- hexagonal AlCTa2 (P6_3/mmc), Bi diffusion via vacancies, replacing aluminum, with an aluminum-site vacancy as its partner: optB86b-vdW on r2SCAN geometries (remark: the same calculation in r2SCAN missed its lab check; may not be converged with the cell's size; diffusion in real samples may be far faster) activation energy of diffusion with equilibrium vacancies, referenced to bulk Al 3.08 eV
- hexagonal palladium silicide (P-62m), Ir diffusion via vacancies, substitutional on the Pd site, paired with a Pd vacancy, chemical potentials limited by the elemental phases or spontaneous vacancy formation, competing compounds neglected: RPBE on r2SCAN geometries (remark: the same calculation in r2SCAN missed its lab check; diffusion in real samples may be far faster) activation energy for diffusion including vacancy formation in the palladium-rich limit 2.67 eV, activation energy for diffusion including vacancy formation in the silicon-rich limit 1.68 eV
- tetragonal tungsten disilicide (I4/mmm), Fe diffusion via vacancies, substitutional on the W site, paired with a W vacancy, chemical potentials limited by the elemental phases or spontaneous vacancy formation, competing compounds neglected: RPBE on r2SCAN geometries (remark: the same calculation in r2SCAN missed its lab check; may not be converged with the cell's size; an upper bound; diffusion in real samples may be far faster) activation energy for diffusion including vacancy formation in the tungsten-rich limit 9.15 eV, activation energy for diffusion including vacancy formation in the silicon-rich limit 8.24 eV